When Si on Ga's site in chalcopyrite InGaP2 [I-42d] (in the growth that favours it most) is calculated with r2SCAN with HSE06 band edges, the formation energy with Fermi level in mid gap is 0.07 eV.